First-principles data

We ran r²SCAN on InThMo2N5 [P4/nmm] and found that its ρ_calc is 8.61 g cm⁻³, its formation energy with respect to competing phases is 314 meV/atom, its E_coh is 5.39 eV atom⁻¹ and its Fermi-level density of states is 0.29 per eV per atom.

When LiAlTiO4 [Imma] is calculated with AFQMC on cohesion (against r2SCAN), the ΔE_coh (AFQMC − DFT) is -0.05 eV atom⁻¹.

When Cr4CH2 [Pbam] is calculated with r²SCAN, the net spin moment is 0.0 μB per atom.

When MgAl2O4(110) [I-42m] is calculated with r²SCAN, the surface energy σ is 1.2 J m-2. Experiment gives MgAl2O4 (spinel, Fd-3m) a mean surface energy of 1.8 J/m² (surface enthalpy, derived indirectly, oxide melt solution calorimetry).